{"formula": "bare wurtzite ZnO(10-10)", "case": "surface Zn atom (bonded to 3 O, and to O of the adsorbate; level with the adsorbate-free surface's top heavy atom) beside intact adsorbed MoO2Cl2, coverage 0.75 per nm²", "xc": "HSE06 ΔSCF on r2SCAN+rVV10 geometries", "remark": "its lab check passed, but had no case like this; partly dissociated, with a bond stretched by over 18%; at best metastable, as a reacted form is lower", "Zn 2p3/2 binding energy shift relative to the substrate peak [eV]": 0.22}
{"formula": "Re at the Σ5 (210)[001] symmetric tilt grain boundary in bcc W", "case": "one solute atom per 0.90 nm²", "xc": "PBEsol", "remark": "only its sign in r2SCAN was checked against measurements", "Rice-Wang embrittlement energy per solute atom, signed negative for embrittlers and positive for cohesion enhancers, solute not redistributed after cleavage [eV]": 0.20}
{"formula": "the reaction HfF4* + SiCl3* → HfF3* + SiCl3F* on Si-terminated HfSi(210) (axes b < c < a)", "xc": "r2SCAN+rVV10//rev-vdW-DF2", "remark": "the same calculation in rev-vdW-DF2 missed its lab check; further bonds break past the saddle; the top lies below the separated reactants or products", "activation barrier with respect to the separately adsorbed reactants [eV]": 1.45}
{"formula": "cubic Ga3AlP4", "sg": "P-43m, No. 215", "case": "point defect K_Ga, ordered alloy", "xc": "G₀W₀@r2SCAN + r2SCAN relaxation energies", "remark": "not converged with the cell's size; not checked against measurements", "trap level Et − Ev (−/2−) [eV]": 1.38}
{"formula": "surface reaction cyclo[CCCHCHCH](ads) → cyclo[CCCCHCH](ads) + H(ads) on Ti5Si3(0001) with mixed Si/Ti termination", "xc": "rev-vdW-DF2", "remark": "the program warned about an electronic state", "carbon-hydrogen distance in the activated complex (bond being broken) [Å]": 1.68, "imaginary frequency of the transition state (magnitude, rigid slab) [cm-1]": 1094, "total net Bader charge of the adsorbed species in the TS geometry [e]": -2.26, "zero-point energy contribution to the forward activation barrier [eV]": -0.17}
{"formula": "extra oxygen atom in an interstitial position near the boundary between HfO2 (amorphous) and WS2 (monolayer)", "case": "0.1 Å into the monolayer WS2 from interface 1, bonded to 1 S at charge 0, bonded to 1 H + 1 Hf at charge -2, Fermi level at the VBM of monolayer WS2, against O2 molecules", "xc": "HSE06+D3(BJ)", "remark": "one site in one model; its depth differs with its charge; not checked against measurements", "ΔHf (q = -1) [eV]": 1.33}
{"formula": "H2 adsorbed on fluorinated bixbyite In2O3(111), with 3.4 bridging F per nm²", "case": "coverage 0.56 per nm², intact", "xc": "HSE06-D3//r2SCAN+rVV10", "remark": "not checked against measurements", "adsorption energy, negative when adsorption is favourable [eV]": -0.16}
{"formula": "(211)-oriented cubic CaO surface", "sg": "Fm-3m, No. 225", "case": "slab thickness 15.6 Å, stepped cleavage surface, lateral cell dimensions 6.78 × 8.30 Å, Ca at depth 1.36 Å from the uppermost atom", "xc": "r2SCAN", "partial charge from Bader analysis [e]": 1.55, "shortest Ca-O interatomic distance [Å]": 2.224}
{"formula": "hydrogenated a-SiCN containing 21 atom % H (Si46N32C26H28 supercell)", "case": "one CH4 molecule, at one cell's bottleneck, in a ring of 10 Si, 6 C and 4 N atoms, centred 1.82 Å from the nearest atom of the undisturbed glass, closest contact H to H 1.73 Å", "xc": "transition-state theory on r2SCAN+rVV10", "remark": "not checked against measurements; the glass is a bond-switching model; for the intact gas, which may also react with the glass; uncertain by an order of magnitude or more; a real film may be far more permeable", "decadic logarithm of the gas permeability coefficient in mol·m⁻¹·s⁻¹·Pa⁻¹ for that cell at infinite dilution and 25 °C": -33.6, "decadic logarithm of the gas permeability coefficient in mol·m⁻¹·s⁻¹·Pa⁻¹ for that cell at infinite dilution and 200 °C": -26.8, "decadic logarithm of the gas permeability coefficient in mol·m⁻¹·s⁻¹·Pa⁻¹ for that cell at infinite dilution and 400 °C": -23.3}
{"formula": "cubic CoSi", "sg": "P213, No. 198", "case": "Cl bound to the Si vacancy, Cl coordinated by 7 Co and 3 Si", "xc": "r2SCAN", "remark": "not checked against measurements; the small cell strains the interstitial, raising its energy", "binding energy of interstitial chlorine to the vacancy excluding ZPE (positive for attraction) [eV]": 6.90, "E_bind(Cl_i–vacancy) incl. ZPE (attraction positive) [eV]": 6.93}
{"formula": "tetragonal Ta4N3", "sg": "I4/mmm, No. 139", "case": "point defect C_i, most favorable site, C 6-fold coordinated to Ta, μ_C referenced to CH4 consumed and H2 formed", "xc": "r2SCAN+rVV10 on rescaled r2SCAN geometries", "remark": "not checked against measurements", "heat of solution without zero-point correction [eV]": 0.80, "energy of solution corrected for zero-point vibrations using r2SCAN frequencies [eV]": 0.25}
{"formula": "CdTe", "case": "Ag_Cd-H_i complex, charge 0, C3v symmetry, atom: the defect's H, with 1 Te and 1 Ag as neighbours", "xc": "r2SCAN", "Te–H–Ag bond angle [deg]": 180}